{"formula": "Sr6Bi2SbP", "sg": "P2_1/c", "xc": "r2SCAN+rVV10 shifted to the HSE06 gap", "calculated absorption onset energy minus bandgap [eV]": 0.18, "direct absorption edge (α = 10 μm⁻¹) [eV]": 1.90, "direct absorption coefficient at 589 nm [per μm]": 18, "photovoltaic efficiency limit of a 0.5 μm film from direct optical transitions [%]": 27.4}
{"formula": "Mn9Te8", "sg": "P1", "xc": "r2SCAN+rVV10 shifted to the HSE06 gap", "calculated absorption onset energy minus bandgap [eV]": 0.05, "direct absorption edge (α = 10 μm⁻¹) [eV]": 0.47, "direct absorption coefficient at 589 nm [per μm]": 35, "photovoltaic efficiency limit of a 0.5 μm film from direct optical transitions [%]": 7.5}
{"formula": "Cs2Sr2SbP", "sg": "P4mm", "xc": "r2SCAN+rVV10 shifted to the HSE06 gap", "calculated absorption onset energy minus bandgap [eV]": 0.15, "direct absorption edge (α = 10 μm⁻¹) [eV]": 2.52, "direct absorption coefficient at 589 nm [per μm]": 0.67, "photovoltaic efficiency limit of a 0.5 μm film from direct optical transitions [%]": 18.3}
{"formula": "Cs3Pb2I3Br4", "sg": "Immm", "xc": "r2SCAN+rVV10 shifted to the HSE06 gap", "calculated absorption onset energy minus bandgap [eV]": 0.00, "direct absorption edge (α = 10 μm⁻¹) [eV]": 2.94, "direct absorption coefficient at 589 nm [per μm]": 0.00, "photovoltaic efficiency limit of a 0.5 μm film from direct optical transitions [%]": 14.5}
{"formula": "RbVH2Cl8", "sg": "P-1", "xc": "r2SCAN+rVV10 shifted to the HSE06 gap", "calculated absorption onset energy minus bandgap [eV]": 0.12, "direct absorption edge (α = 10 μm⁻¹) [eV]": 2.13, "direct absorption coefficient at 589 nm [per μm]": 4.7, "photovoltaic efficiency limit of a 0.5 μm film from direct optical transitions [%]": 20.2}
{"formula": "NaYTe2", "sg": "R-3m", "xc": "r2SCAN+rVV10 shifted to the HSE06 gap", "calculated absorption onset energy minus bandgap [eV]": 1.13, "direct absorption edge (α = 10 μm⁻¹) [eV]": 3.10, "direct absorption coefficient at 589 nm [per μm]": 0.00, "photovoltaic efficiency limit of a 0.5 μm film from direct optical transitions [%]": 2.7}
{"formula": "KNaCuBr4", "sg": "P-1", "xc": "r2SCAN+rVV10 shifted to the HSE06 gap", "calculated absorption onset energy minus bandgap [eV]": 0.04, "direct absorption edge (α = 10 μm⁻¹) [eV]": 1.95, "direct absorption coefficient at 589 nm [per μm]": 12, "photovoltaic efficiency limit of a 0.5 μm film from direct optical transitions [%]": 24.9}
{"formula": "Sr3CaSb2S", "sg": "Immm", "xc": "r2SCAN+rVV10 shifted to the HSE06 gap", "calculated absorption onset energy minus bandgap [eV]": 0.35, "direct absorption edge (α = 10 μm⁻¹) [eV]": 2.15, "direct absorption coefficient at 589 nm [per μm]": 9.1, "photovoltaic efficiency limit of a 0.5 μm film from direct optical transitions [%]": 22.3}
{"formula": "MnCrTeO6", "sg": "C2/c", "xc": "r2SCAN+U shifted to the HSE06 gap", "calculated absorption onset energy minus bandgap [eV]": 0.09, "direct absorption edge (α = 10 μm⁻¹) [eV]": 1.59, "direct absorption coefficient at 589 nm [per μm]": 34, "photovoltaic efficiency limit of a 0.5 μm film from direct optical transitions [%]": 29.4}
{"formula": "Cs2Hg3I8·H2O", "sg": "Cm", "xc": "r2SCAN+rVV10 shifted to the HSE06 gap", "calculated absorption onset energy minus bandgap [eV]": 0.04, "direct absorption edge (α = 10 μm⁻¹) [eV]": 3.09, "direct absorption coefficient at 589 nm [per μm]": 0.00, "photovoltaic efficiency limit of a 0.5 μm film from direct optical transitions [%]": 10.2}
{"formula": "BiAsSe3", "sg": "P2_1/m", "xc": "r2SCAN shifted to the HSE06 gap+SOC", "calculated absorption onset energy minus bandgap [eV]": 0.45, "direct absorption edge (α = 10 μm⁻¹) [eV]": 1.05, "direct absorption coefficient at 589 nm [per μm]": 47, "photovoltaic efficiency limit of a 0.5 μm film from direct optical transitions [%]": 5.7}
{"formula": "K2VCl6", "sg": "Pnnm", "xc": "r2SCAN+U+rVV10 shifted to the HSE06 gap", "calculated absorption onset energy minus bandgap [eV]": 0.38, "direct absorption edge (α = 10 μm⁻¹) [eV]": 3.11, "direct absorption coefficient at 589 nm [per μm]": 0.00, "photovoltaic efficiency limit of a 0.5 μm film from direct optical transitions [%]": 7.0}
{"formula": "Bi(SH)S", "sg": "Pnma", "xc": "r2SCAN shifted to the HSE06 gap+SOC", "calculated absorption onset energy minus bandgap [eV]": 0.40, "direct absorption edge (α = 10 μm⁻¹) [eV]": 2.40, "direct absorption coefficient at 589 nm [per μm]": 1.5, "photovoltaic efficiency limit of a 0.5 μm film from direct optical transitions [%]": 16.3}
{"formula": "PrH2Br", "sg": "R-3m", "xc": "r2SCAN+rVV10 shifted to the HSE06 gap", "remark": "4f levels left out", "calculated absorption onset energy minus bandgap [eV]": 0.20, "direct absorption edge (α = 10 μm⁻¹) [eV]": 2.74, "direct absorption coefficient at 589 nm [per μm]": 0.00, "photovoltaic efficiency limit of a 0.5 μm film from direct optical transitions [%]": 7.5}
{"formula": "Ge4Se9", "sg": "Pca2_1", "xc": "r2SCAN+rVV10 shifted to the HSE06 gap", "calculated absorption onset energy minus bandgap [eV]": 0.19, "direct absorption edge (α = 10 μm⁻¹) [eV]": 3.07, "direct absorption coefficient at 589 nm [per μm]": 0.00, "photovoltaic efficiency limit of a 0.5 μm film from direct optical transitions [%]": 12.4}
{"formula": "YAg3Sc2Se6", "sg": "C2/m", "xc": "r2SCAN shifted to the HSE06 gap", "calculated absorption onset energy minus bandgap [eV]": 0.51, "direct absorption edge (α = 10 μm⁻¹) [eV]": 2.82, "direct absorption coefficient at 589 nm [per μm]": 0.00, "photovoltaic efficiency limit of a 0.5 μm film from direct optical transitions [%]": 9.0}
{"formula": "Cs2SiTe2Se", "sg": "C2/m", "xc": "r2SCAN+rVV10 shifted to the HSE06 gap", "calculated absorption onset energy minus bandgap [eV]": 0.34, "direct absorption edge (α = 10 μm⁻¹) [eV]": 3.33, "direct absorption coefficient at 589 nm [per μm]": 0.00, "photovoltaic efficiency limit of a 0.5 μm film from direct optical transitions [%]": 5.7}
{"formula": "RbLaPtO3", "sg": "C2/m", "xc": "r2SCAN shifted to the HSE06 gap", "calculated absorption onset energy minus bandgap [eV]": 1.35, "direct absorption edge (α = 10 μm⁻¹) [eV]": 3.93, "direct absorption coefficient at 589 nm [per μm]": 0.00, "photovoltaic efficiency limit of a 0.5 μm film from direct optical transitions [%]": 1.2}
{"formula": "CaPdO3", "sg": "P2_1/m", "xc": "r2SCAN shifted to the HSE06 gap", "calculated absorption onset energy minus bandgap [eV]": 0.51, "direct absorption edge (α = 10 μm⁻¹) [eV]": 2.93, "direct absorption coefficient at 589 nm [per μm]": 0.00, "photovoltaic efficiency limit of a 0.5 μm film from direct optical transitions [%]": 12.0}
{"formula": "Sr3ZnSi2", "sg": "P2_1/c", "xc": "r2SCAN shifted to the HSE06 gap", "calculated absorption onset energy minus bandgap [eV]": 0.08, "direct absorption edge (α = 10 μm⁻¹) [eV]": 1.28, "direct absorption coefficient at 589 nm [per μm]": 35, "photovoltaic efficiency limit of a 0.5 μm film from direct optical transitions [%]": 30.2}
{"formula": "LaCeAsO2", "sg": "I4mm", "xc": "r2SCAN shifted to the HSE06 gap+SOC", "calculated absorption onset energy minus bandgap [eV]": 0.03, "direct absorption edge (α = 10 μm⁻¹) [eV]": 0.73, "direct absorption coefficient at 589 nm [per μm]": 38, "photovoltaic efficiency limit of a 0.5 μm film from direct optical transitions [%]": 7.8}
{"formula": "KTiVBr6", "sg": "C2/c", "xc": "r2SCAN+U+rVV10 shifted to the HSE06 gap", "calculated absorption onset energy minus bandgap [eV]": 0.02, "direct absorption edge (α = 10 μm⁻¹) [eV]": 4.08, "direct absorption coefficient at 589 nm [per μm]": 0.00, "photovoltaic efficiency limit of a 0.5 μm film from direct optical transitions [%]": 10.7}
{"formula": "UZr2S6", "sg": "P-31m", "xc": "r2SCAN+rVV10 shifted to the HSE06 gap", "calculated absorption onset energy minus bandgap [eV]": 0.28, "direct absorption edge (α = 10 μm⁻¹) [eV]": 2.18, "direct absorption coefficient at 589 nm [per μm]": 2.7, "photovoltaic efficiency limit of a 0.5 μm film from direct optical transitions [%]": 21.3}
{"formula": "chalcopyrite AgGaSe2", "sg": "I-42d", "xc": "r2SCAN+rVV10 shifted to the HSE06 gap", "calculated absorption onset energy minus bandgap [eV]": 0.15, "direct absorption edge (α = 10 μm⁻¹) [eV]": 2.77, "direct absorption coefficient at 589 nm [per μm]": 4.9, "photovoltaic efficiency limit of a 0.5 μm film from direct optical transitions [%]": 28.1}